Simulation summary

PBE run on CsPb2PtRh (I-4m2) finished: formation energy = -0.2 eV atom⁻¹
r2SCAN run on Fe2Si2Th (I4/mmm) finished: formation energy = -0.5 eV atom⁻¹
r2SCAN run on BaHNaO (P4/mmm) finished: formation energy = -1.4 eV atom⁻¹
r2SCAN run on AcGeLaPt (Amm2) finished: formation energy = -1.1 eV atom⁻¹
r²SCAN+rVV10 run on RhTh (Pm-3m) finished: formation energy = -0.7 eV atom⁻¹ [experiment: RhTh (orthorhombic, Cmcm): formation enthalpy = -232.6 kJ/mol (298 K)]
r2SCAN run on Mg3PdPt4 (Pbam) finished: formation energy = -0.7 eV atom⁻¹
r²SCAN+rVV10 run on ClMoNbO5 (P21/m) finished: formation energy = -2.3 eV atom⁻¹
r2SCAN run on cubic ClNaO3 finished: formation energy = -0.7 eV atom⁻¹ [experiment: formation enthalpy = -365.8 kJ/mol (cubic)]